First-principles data

DFT-PBEsol run on Zn2BeO3 (space group Imm2, #44), temperature: 300 finished: lattice thermal conductivity along the most conductive direction at 300 K from the Boltzmann transport equation with PBEsol = 24.57 W/mK, average lattice thermal conductivity of the isotopically pure crystal at 300 K (BTE, PBEsol) = 24.53 W/mK, proportion of heat-carrying phonon scattering caused by 4-phonon interactions at 300 K (Peierls-Boltzmann equation, DFT-PBEsol) = 6.6 %, phonon mean free path at 50% cumulative lattice thermal conductivity at 300 K (BTE, PBEsol) = 78.1 nm, κ_lat (a axis, 300 K, PBEsol BTE) = 24.57 W/mK, b-axis lattice thermal conductivity κ_lat at 300 K (PBEsol, phonon BTE) = 21.52 W/mK
DFT-r2SCAN run on La6CoHg2 (space group Amm2) finished: intermediate principal plasma energy normalized to the largest = 0.72, solar absorption efficiency of a flat surface = 32 %, visible light transmittance of a film 200 nm thick = 0.00 %, negative of the ratio of the real to the imaginary part of the permittivity at 555 nm = 0.57, optical reflectance for 555 nm light = 65 %, variation of reflectance R with polarisation at 555 nm = 4 points
DFT-r2SCAN run on K2ZnH4 (space group Pnma) finished: enthalpy of formation = -0.33 eV/atom
DFT-r2SCAN run on Zr3Ni4As4 (space group Pm, #6) finished: enthalpy of formation = -0.85 eV/atom
DFT-r2SCAN run on CaZnSi3O8 (space group P-1, #2), (100) slab finished: specific surface energy = 0.75 J/m²
AMSET without the carriers' screening of phonons (r2SCAN's bands fitted to HSE06's, with spin-orbit coupling) run on Sr3AsP2 (space group P-62m, #189) finished: relative contribution of polar optical phonons to hole scattering in the pure crystal at 600 K = 97 %, AMSET peak σS² along the most favorable axis divided by σS² along the least favorable axis at equal p-type doping and 600 K = 2.0, AMSET best-axis power factor S²σ at optimal hole doping at 600 K = 8.2 μW/(cm K²), AMSET-predicted p-type electrical conductivity at a carrier density of 10¹⁹ cm⁻³ and T = 600 K = 19 S/cm, μ_h (p = 10¹⁹ cm⁻³, 600 K, AMSET) = 12 cm² V⁻¹ s⁻¹
r2SCAN, without spin-orbit coupling, over all directions run on SiTeS (space group P-1, #2) finished: CBM effective mass = 0.74 m_0
Boltzmann equation in r2SCAN+rVV10 run on BeZnGe2As4 (space group I-42m, #121), temperature: 750 finished: r2SCAN Boltzmann-equation mean phonon linewidth relative to frequency at 750 K = 1.75 %, off-diagonal share of the lattice thermal conductivity at 750 K from r2SCAN Boltzmann transport = 1.41 %